Formula, Symmetry, Method, Mean distance from Ba to its 18 nearest neighbours [Å]
BaSrCu2Ge6, No. 38, DFT-r2SCAN, 3.457